Task: estimate the DFT (PBE) result for Al4PSb3 (space group Amm2) (on the lattice of Ga4PSb3).
Answer: electron band mass 0.13 m_e